Simulation summary

| crystal | space group | case | theory | remark | result |
|---|---|---|---|---|---|
| monoclinic ZrO2 | P21/c | Al on Zr's site next to N on O's site, charge +1, spin 1/2, on the O site with 3 Zr at a mean 2.09 Å, about C1 symmetry, nucleus: Zr with 7 O at 2.01 to 2.36 Å, 3.28 Å from the atom with the most spin | r²SCAN on HSE06 geometries | this charge is never the stable one; the isotropic part lacks core polarization; in a test radical the isotropic part was over 25% off the all-electron value | anisotropic component (A∥ − A_iso)/2 of the ⁹¹Zr hyperfine tensor -1.94 MHz |
| amorphous ternary oxide containing indium and zinc in a mole ratio of 1 to 1 | - | In atom (bonded to 6 O; 2.95 Å from the defect) at interstitial H (charge +1; as a hydroxyl; nearest metals Zn at 2.5 Å, Zn at 2.5 Å, In at 2.7 Å, In at 3.0 Å and In at 3.0 Å) | r2SCAN | not checked against measurements; a learned potential made the glass; without the cell's charged background, about 0.2 eV higher per unit of positive charge; with the core hole its sign may differ | ΔEB(In 1s, initial state) with respect to the pristine-film In average 0.15 eV; initial-state In 1s core-level binding energy shift relative to the same atom in the defect-free structure -0.05 eV |
| normal spinel magnesium aluminium oxide | - | Sn substitutional on Al (Sn_Al) | r2SCAN | - | nearest-neighbour Sn–O distance, charge state -1 2.24 angstrom; Sn off-site displacement, q = -1 0.28 angstrom |
| the aqueous equilibrium [Sr(C5H7O2)(H2O)6]⁺ ⇌ [Sr(C5H7O2)(OH)(H2O)5] + H⁺ | - | ligand, in any protonation state: acetylacetonate | PBE0-D3(BJ)/SMD//B3LYP-D4 with 12 explicit outer waters | the same calculation in ωB97M-V/SMD missed its lab check; the method's mean absolute error on like measurements is 2.2 log units | −log₁₀ Ka (T = 25 °C) 13.0 |
| indium-doped HfO2, antipolar orthorhombic phase (Pbca), 6.25% of cation sites doped, 1.56% of oxygen sites vacant as compensation | - | clamped to the polar phase's (001) plane at -2% biaxial strain, in its own lowest orientation, one quasi-random Hf30In2O63 cell | HSE06 on r²SCAN+rVV10 geometries | not checked against measurements | film energy relative to the polar orthorhombic phase (Pca2_1) film -47.3 meV per formula unit |
| disilicon dinitride oxide | No. 36 | N–H defect pair (N_O–H_i), in its lowest form at each charge | DD-r²SCAN | the supercell may bias an open shell's anisotropy; not checked against measurements | lowest of the three principal elastic dipole components, charge +1, Fermi level pinned to the VBM (positive = lattice dilation) -1.6 eV; middle of the three eigenvalues of the elastic dipole P, charge state q = +1, Fermi level pinned at the VBM, P > 0 for expansion -1.2 eV; maximum principal elastic dipole, charge +1, EF − E_VBM = 0 (positive for expansion) 0.3 eV |
| Zn4SeS3 | No. 215 | As substitutional on S (As_S), an ordered alloy | HSE06 | the host's gap may be too narrow; not checked against measurements | (+/0) donor level above the valence band 0.45 eV; (+/0) donor level below the conduction band 2.58 eV; (0/−) acceptor level above the valence band 1.03 eV; (0/−) acceptor level below the conduction band 2.01 eV |
| layered hexagonal (held flat) GaN with Ca on 8.33% of the cation sites and Si on 8.33% of the cation sites | - | clamped to the wurtzite phase's (0001) plane at -2% biaxial strain, one quasi-random Ga40Ca4Si4N48 cell | PBEsol | not checked against measurements | a-axis lattice parameter 3.142 angstrom; lattice constant c 5.589 angstrom |
| cubic zinc-blende Zn0.67Mg0.33O with Y substituted on 12.5% of the cation sites and 6.25% of the cation sites left vacant for charge compensation | - | stress-free, one quasi-random Zn23Mg16Y6O48 cell | HSE06 on r²SCAN+rVV10 geometries | not checked against measurements | energy difference from the wurtzite phase, E − E_wurtzite 34.5 meV per formula unit |
| activated complex through which Al(CH3)2Cl and SiH(CH3)3 exchange ligands in the gas phase to form AlH(CH3)2 and SiCl(CH3)3 | - | singlet path | ωB97X-D3(BJ) | - | breaking aluminum–chlorine bond distance 2.26 angstrom; Mayer bond order of the scissile aluminum–chlorine bond 0.66; breaking silicon–hydrogen bond distance 1.75 angstrom; Mayer bond order of the scissile silicon–hydrogen bond 0.43; Al-H distance (forming bond) 1.66 angstrom; Mayer bond order of the incipient Al···H bond 0.48 |
| alpha-aluminium oxide | - | Ta substitutional on Al (Ta_Al), net spin 1 μB at charge -3 and 0 μB at charge -4, in a metastable form at charge -4 | HISS | one charge is never the lowest (negative U); such values missed their lab check | vertical photoionization energy for electron emission from charge state -4 1.84 eV; vertical emission energy for radiative capture of a hole by the defect in charge state -4 7.61 eV |
| tungsten-doped Zn2SnO4 (P4122) (W on 6.25% of Sn sites, 7.7 × 10²⁰ W atoms per cm³) | - | periodic array of neutral dopants, at the undoped r2SCAN lattice, no spin-orbit coupling | r2SCAN | not checked against measurements; dopant states pin the Fermi level, so the carrier count is an estimate | doping-induced shift of the lowest sublevel of the split conduction band edge (majority spin) 0.011 eV; majority-spin spectral weight of the lowest CBM sublevel 77 %; dopant-induced energy shift of the second-lowest level arising from conduction-band-edge splitting in the majority-spin channel 0.083 eV; majority-spin spectral weight of the second-lowest split conduction-band-edge level 21 % |
| amorphous Ga-Zn oxide (Ga:Zn = 1:1) | - | Zn atom (bonded to 3 O and 1 H; to 4 O without the defect; 1.67 Å from the defect) at interstitial H (charge -1; as H on metal; nearest metals Zn at 1.6 Å, Zn at 1.7 Å, Ga at 2.8 Å, Ga at 3.3 Å and Zn at 3.4 Å) | HSE06 on r²SCAN geometries | such values missed their lab check; a learned potential made the glass; usually not the lowest form at this charge; includes a lasting rearrangement of the glass; the sign means little, as η is near 1 | C_Q (e²qQ/h) of ⁶⁷Zn 21.1 MHz |
| rutile (titanium(IV) oxide) | - | Rh substitutional on Ti (Rh_Ti), charge +2, spin 3/2, about C2 symmetry, nucleus: O with 3 Ti at 1.95 to 1.98 Å, 3.53 Å from the atom with the most spin, mean of 4 alike | HSE06 | the ground state is unsure | isotropic hyperfine interaction with the oxygen-17 nucleus -1.04 MHz; ¹⁷O dipolar hyperfine coupling T (A∥ = a_iso + 2T) -0.79 MHz; eQV_zz/h at the ¹⁷O nucleus 1.84 MHz; η 0.79; atomic spin population (Voronoi partitioning) 0.016 electrons; l = 1 component of the spin population in the atom's PAW sphere 0.015 electrons |
| adsorbate-free Cu2O(111) | - | recoil ejection of O from the surface, kick along the outward normal to the O atom, which has 3 O-Cu bonds to the surface and lies 0.01 Å below the highest atom, 1.24 nm² cell at 0 K | HSE06 on r²SCAN geometries | not checked against measurements | energy cost of removing a neutral oxygen atom with all atomic positions fixed 6.21 eV |
| amorphous SiO2 with 2.1 OSiMe3 and 2.1 OH per nm² | - | O atom (in C2H4O; bonded to C, and to Si of the surface) of reacted MeCHO (turned into C3H7O (with CH3 from the slab, on Si)), coverage 0.69 per nm² | HSE06 ΔSCF on r²SCAN+rVV10 geometries | not checked against measurements; one small patch, and a learned potential made the glass; the surface is metastable, as it has a lower form; other products may be lower | core-level O 1s binding-energy shift (relative to O bonded to C in gaseous MeCHO) -1.91 eV |
| a regular Si-Si bond with added Cl near the interface of SiO2 on Si0.75Ge0.25(001) strained to Si | - | 1.6 Å into the Si0.75Ge0.25 from interface 1 | HSE06 | one site in one model; the passivant doesn't stay bonded at the defect; its depth differs with its charge | net magnetic moment (spin only) in charge state -1 0.00 μ_B; d(Cl–Si), shortest bond of the Cl atom, q = -1 2.275 angstrom; IAO partial charge on Cl (charge state -1) -0.37 e |
| structurally amorphous V3Si | - | melt-quenched, begun with parallel moments | r²SCAN on PBEsol geometries | this functional tends to overestimate metals' moments; a learned potential made the glass | mean magnitude of the local magnetic moments 0.03 μ_B; largest local magnetic moment magnitude 0.57 μ_B |
| wurtzite AlN | P63mc | C on N's site next to Y on Al's site, charge 0, spin 1/2, about C3v symmetry, nucleus: Al with 3 N at 1.88 to 1.89 Å and 1 C at 1.94 Å, 1.94 Å from the atom with the most spin, mean of 3 alike | PBEsol on HSE06 geometries | - | aluminum-27 nuclear quadrupole coupling eQV_zz/h -3.01 MHz; atomic spin population (Voronoi partitioning) 0.008 electrons |
| the reaction CH2NH2* → CH2* + NH2* on Pt(111) | - | - | non-spin-polarized r²SCAN+rVV10//rev-vdW-DF2 | the same calculation in rev-vdW-DF2 missed its lab check; these minima needn't be the lowest | forward activation energy from the local minimum immediately preceding the transition state 1.981 eV; reverse activation energy relative to the adjacent product-side local minimum 0.811 eV |
| titanium monoaluminide | No. 123 | decohesion between adjacent (110) planes, L10 structure, cut between atomic planes 1.41 Å apart, with Al outermost on one side and Ti on the other | r²SCAN+rVV10 on r²SCAN geometries | not checked against measurements; r2SCAN probably overstates the clean faces' magnetism | relaxed W_sep (1×1 cell, total for the two surfaces) 4.50 J/m²; ideal work of separation W_sep to create two unrelaxed surfaces 4.59 J/m²; peak cohesive stress in unrelaxed cleavage, approximated by the stress at r2SCAN's peak-stress opening 24.4 GPa |
| HfO2(-111) (monoclinic, fluorinated surface, 18.3 F/nm²) | - | ligand transfer F* + AlCl(CH3)2 → CH3* + AlFCl(CH3), which hands CH3 to a top Hf atom (originally bonded to 5 F and 3 O), 1.31 nm² cell | rev-vdW-DF2//r²SCAN+rVV10 | not checked against measurements; other bonds change too; the starting site has a lower form; the surface is metastable, as it has a lower form | reaction energy from the most stable bound state found to the separated products 1.90 eV |
| diamond cubic elemental silicon | - | S–C defect pair (S_Si–C_i), in its lowest form at each charge | HSE06 | - | Ω_rel for q = +1 with EF at the valence-band maximum 6.1 Å³; ΔV_rel (q = +1, EF = EC) 3.2 Å³; minimum dE_f/dε over defect orientations for biaxial tensile strain in the (001) plane, q = +1, EF at the VBM -136 meV/%; maximum dE_f/dε over defect orientations for biaxial tensile strain in the (001) plane, q = +1, EF at the VBM 132 meV/%; rate of change of the formation energy with uniaxial-stress tensile strain along [110], q = +1, Fermi energy at the valence band edge, lowest value over orientations -75 meV/%; max. dE_f/dε over orientations (uniaxial stress ∥ [110], tensile ε > 0, q = +1, EF = E_VBM) 88 meV/% |
| fluorinated wurtzite-phase ZnO(10-10) carrying 11.9 F/nm² | - | surface O atom (bonded to 3 Zn; 2.7 Å below the adsorbate-free surface's top heavy atom) beside intact adsorbed iPrOH, coverage 0.75 per nm² | r²SCAN+rVV10 | the surface is metastable, as it has a lower form; a bond of the surface opens | minimum O–Zn bond length 1.88 angstrom; length of the longest oxygen–zinc bond 1.91 angstrom |